Simulation summary

1. LaAgTeSe [R-3m]: r²SCAN+rVV10 shifted to the HSE06 gap calculated absorption onset relative to the band gap 0.24 eV, direct absorption edge (α = 10 μm⁻¹) 2.85 eV, direct-transition absorption coefficient α(589 nm) 0.00 per μm, theoretical maximum power conversion efficiency of a 0.5 μm thick solar cell from direct absorption 13.2 %
2. monoclinic SnV3O9 [Cc]: r²SCAN+U C11 64.1 GPa, C12 29.3 GPa, C13 12.0 GPa, C22 92.1 GPa, C23 34.8 GPa, C33 68.0 GPa
3. trigonal Ni2GaTe3 [P-3m1]: r²SCAN+rVV10 average Bader volume of Ni 13.3 Å3, average Bader volume of Ga 19.5 Å3, average Bader volume of Te 27.8 Å3
4. Sr5Si2As6 [Pbam]: r²SCAN+rVV10 average volume per atom 27 Å³/atom
5. monoclinic La2Cu2Si [C2/m]: DFT-r2SCAN ρ × λ (worst axis) 38.6 ×10⁻¹⁶ Ω m², current spin polarization 2 %
6. orthorhombic LiBaLaTe3 [Cmcm]: r²SCAN+rVV10 E_above_hull 0.0 meV per atom, E_coh 4.39 eV per atom, density ρ 5.35 g/cm3, E_form (SOC) -1.785 eV per atom
7. monoclinic NdMoReO8 [P2_1/c]: r²SCAN shifted to the HSE06 gap long-wavelength limit of the optical refractive index n∞ 1.91, high-frequency dielectric constant ε∞ 3.67, n(589 nm) 1.96, Δn(λ → ∞) 0.020, 589 nm birefringence 0.021, Abbe value 29
8. hexagonal BiPt2Te2 [P6_3/mmc]: r²SCAN+rVV10 average Bader volume of Bi 21.4 Å3, average Bader volume of Pt 21.9 Å3, average Bader volume of Te 27.6 Å3
9. tetragonal ZrCoRu2B [P4/mmm]: DFT-r2SCAN Zr 4d electron count per atom (filled states) 2.8, occupied Zr 4d band center relative to the Fermi level -2.72 eV, Co 3d electron count per atom (filled states) 7.7, occupied Co 3d band center relative to the Fermi level -2.43 eV, Ru 4d electron count per atom (filled states) 7.3, occupied Ru 4d band center relative to the Fermi level -2.70 eV
10. CaNi2CuGa4 [R-3m]: DFT-r2SCAN CIE 1976 lightness 75, CIELAB a* 0.00, b* 4, C* 4
11. tetragonal MgPd9Zn2 [P4/mmm]: DFT-r2SCAN CIE 1976 lightness 82, CIELAB a* -1, b* -1, C* 1
12. orthorhombic CsKCdH4 [Cmcm]: DFT-r2SCAN average volume per atom 22 Å³/atom